amorphous HfO2 with 6.7 OH/nm², reaction O-[C3H9Si]* + LaCp3 → O-La(C5H5)2* + [C3H9Si]C5H5 (LaCp3 = tris(cyclopentadienyl)lanthanum) at a full inhibitor layer of (dimethylamino)trimethylsilane (bound by SiMe3(NMe2) + H* → SiC3H9* + C2H7N; 2.5 per nm²), less one molecule per cell,, at a gas pressure of 10 Pa, in a 1.19 nm² simulation cell by transition-state theory on optB88-vdW//r2SCAN+rVV10 (remark: not checked against measurements; a spectator ligand has slipped on or left its metal; one patch of a glass that a learned potential made; with estimated vibrations) -> log10 of the net rate per site in s⁻¹ at 150 °C, for this reaction in the absence of competing ones -16.5, log10 of the net rate per site in s⁻¹ at 250 °C, for this reaction in the absence of competing ones -11.8, log10 of the net rate per site in s⁻¹ at 350 °C, for this reaction in the absence of competing ones -10.2
amorphous Al2O3 with 7.2 F per nm², reaction [C6H7N]* + HfCl4 → [C6H7N]·HfCl4 at a full inhibitor layer of aniline (bound by aniline → aniline*; 0.9 per nm²), 1.11 nm² cell, gas at 10 Pa by transition-state theory on ωB97M-V//r2SCAN+rVV10 (remark: not checked against measurements; no saddle was found; one patch of a glass that a learned potential made; the products lie above the transition state; the slab has a lower form; with estimated vibrations) -> log10 of the net rate per site in s⁻¹ at 150 °C, for this reaction in the absence of competing ones -11.8, log10 of the net rate per site in s⁻¹ at 250 °C, for this reaction in the absence of competing ones -5.9, log10 of the net rate per site in s⁻¹ at 350 °C, for this reaction in the absence of competing ones -3.7
clean (100)-oriented TiN surface, reaction MoCl5 → MoCl4* + Cl* at a full inhibitor layer of benzaldehyde (bound by benzaldehyde → benzaldehyde*; 2.2 per nm²), less one molecule per cell,, at a gas pressure of 10 Pa, in a 1.78 nm² simulation cell by transition-state theory on r2SCAN+rVV10 (remark: not checked against measurements; an unconfirmed saddle; its electronic state is in doubt; other bonds change too; the inhibitors move aside, over an unknown barrier; the product can fall back, so it assumes a further step that takes 1 s; with estimated vibrations) -> log10 of the net rate per site in s⁻¹ at 250 °C, for this reaction in the absence of competing ones 0.1, log10 of the net rate per site in s⁻¹ at 400 °C, for this reaction in the absence of competing ones 0.2, log10 of the net rate per site in s⁻¹ at 550 °C, for this reaction in the absence of competing ones 0.2
Cu(111) (clean surface), reaction Ru(chd)(CO)3 → Ru(chd)(CO)2* + CO* (Ru(chd)(CO)3 = tricarbonyl(1,3-cyclohexadiene)ruthenium) at a full inhibitor layer of 3-hexyne (bound by hexyne → C6H9* + ½ H2; 2.7 per nm²), less one molecule per cell,, at a gas pressure of 10 Pa, in a 1.48 nm² simulation cell by transition-state theory on r2SCAN+rVV10 (remark: not checked against measurements; the inhibitors move aside, over an unknown barrier; the product can fall back, so it assumes a further step that takes 1 s; with estimated vibrations) -> log10 of the net rate per site in s⁻¹ at 150 °C, for this reaction in the absence of competing ones 0.8, log10 of the net rate per site in s⁻¹ at 250 °C, for this reaction in the absence of competing ones -2.1, log10 of the net rate per site in s⁻¹ at 350 °C, for this reaction in the absence of competing ones -4.0
W(110) (clean surface), reaction [C5H4N]* + Ru(tmm)(CO)3 → [C5H4N]Ru(tmm)(CO)2* + CO (Ru(tmm)(CO)3 = tricarbonyl(trimethylenemethane)ruthenium) at a full inhibitor layer of pyridine (bound by pyridine → C5H4N* + ½ H2; 4.7 per nm²), less one molecule per cell,, at a gas pressure of 10 Pa, in a 1.48 nm² simulation cell by transition-state theory on optB88-vdW//r2SCAN+rVV10 (remark: not checked against measurements; a structure isn't fully relaxed; an upper limit; from a constrained structure, not a true saddle; the final products' energy is unknown; the true top may be higher; with estimated vibrations) -> log10 of the net rate per site in s⁻¹ at 150 °C, for this reaction in the absence of competing ones -8.5, log10 of the net rate per site in s⁻¹ at 250 °C, for this reaction in the absence of competing ones -7.5, log10 of the net rate per site in s⁻¹ at 350 °C, for this reaction in the absence of competing ones -6.8
Ru(0001) (clean surface), reaction [C5H6O2]H* + CoCp2 → [C5H6O2]Co(C5H5)* + CpH (CoCp2 = bis(cyclopentadienyl)cobalt) at a full inhibitor layer of acetylacetone (enol) (bound by Hacac → C5H7O2* + ½ H2; 2.5 per nm²), at a gas pressure of 10 Pa, in a 1.57 nm² simulation cell by transition-state theory on r2SCAN+rVV10 (remark: not checked against measurements; with estimated vibrations) -> log10 of the net rate per site in s⁻¹ at 150 °C, for this reaction in the absence of competing ones -13.2, log10 of the net rate per site in s⁻¹ at 250 °C, for this reaction in the absence of competing ones -10.9, log10 of the net rate per site in s⁻¹ at 350 °C, for this reaction in the absence of competing ones -9.2
amorphous Ta2O5 with 4.7 OH per nm², reaction C2H5O* + H2O → EtOH + OH* at a full inhibitor layer of ethanol (bound by EtOH + OH* → C2H5O* + H2O; 4.7 per nm²), 1.27 nm² cell, gas at 10 Pa by transition-state theory on ωB97M-V//r2SCAN+rVV10 (remark: r2SCAN+rVV10 missed its lab check on layers' densities and losses; one patch of a glass that a learned potential made; the loss may only thin the layer; the slab has a lower form) -> log10 of the net rate per site in s⁻¹ at 150 °C, for this reaction in the absence of competing ones 0.1, log10 of the net rate per site in s⁻¹ at 250 °C, for this reaction in the absence of competing ones 0.2, log10 of the net rate per site in s⁻¹ at 350 °C, for this reaction in the absence of competing ones 0.3, log10 of the net rate per site in s⁻¹ at 450 °C, for this reaction in the absence of competing ones 0.4
amorphous SiO2 with 4.1 OH/nm², reaction [C8H17O3P]H* + HfCp(NMe2)3 → [C8H17O3P]Hf(C5H5)(NMe2)2* + HNMe2 (HfCp(NMe2)3 = (cyclopentadienyl)tris(dimethylamido)hafnium) at a full inhibitor layer of octylphosphonic acid (bound by OctPO3H2 + OH* → PC8H18O3* + H2O; 4.1 per nm²), at a gas pressure of 10 Pa, in a 1.45 nm² simulation cell by transition-state theory on HSE06-D3(BJ)//r2SCAN+rVV10 (remark: not checked against measurements; from a constrained structure, not a true saddle; one patch of a glass that a learned potential made; the final products' energy is unknown; the slab has a lower form; with estimated vibrations) -> log10 of the net rate per site in s⁻¹ at 150 °C, for this reaction in the absence of competing ones -58.1, log10 of the net rate per site in s⁻¹ at 250 °C, for this reaction in the absence of competing ones -48.0, log10 of the net rate per site in s⁻¹ at 350 °C, for this reaction in the absence of competing ones -41.1
bare cubic TaN(100), distorted, reaction Ta(NMe2)5 → Ta(NMe2)4* + NMe2* (Ta(NMe2)5 = pentakis(dimethylamido)tantalum) at a full inhibitor layer of bis(dimethylamino)dimethylsilane (bound by SiMe2(NMe2)2 → SiC4H12N* + C2H6N*; 1.3 per nm²), at a gas pressure of 10 Pa, in a 1.54 nm² simulation cell by transition-state theory on rev-vdW-DF2//r2SCAN+rVV10 (remark: not checked against measurements; a product has no bond to the surface, and might desorb; from a constrained structure, not a true saddle; its electronic state is in doubt; the ideal slab's distortion is peculiar to this cell; the product can fall back, so it assumes a further step that takes 1 s; with estimated vibrations) -> log10 of the net rate per site in s⁻¹ at 150 °C, for this reaction in the absence of competing ones -17.6, log10 of the net rate per site in s⁻¹ at 250 °C, for this reaction in the absence of competing ones -17.6, log10 of the net rate per site in s⁻¹ at 350 °C, for this reaction in the absence of competing ones -17.5
OH-covered wurtzite CoO(0001) (5.7 bridging OH/nm²) as a model for the native oxide on Co, reaction [C4H9O3P]H* + Hf(NMe2)4 → [C4H9O3P]Hf(NMe2)3* + HNMe2 (Hf(NMe2)4 = tetrakis(dimethylamido)hafnium) at a full inhibitor layer of butylphosphonic acid (bound by BuPO3H2 → PC4H10O3* + H*; 2.8 per nm²), at a gas pressure of 10 Pa, in a 1.40 nm² simulation cell by transition-state theory on rev-vdW-DF2//r2SCAN+rVV10 (remark: not checked against measurements; a chelated product may be lower; a surface atom is drawn up, over an unknown barrier; an upper limit; this method nearly closes the oxide's gap; with estimated vibrations) -> log10 of the net rate per site in s⁻¹ at 150 °C, for this reaction in the absence of competing ones 4.1, log10 of the net rate per site in s⁻¹ at 250 °C, for this reaction in the absence of competing ones 4.1, log10 of the net rate per site in s⁻¹ at 350 °C, for this reaction in the absence of competing ones 4.0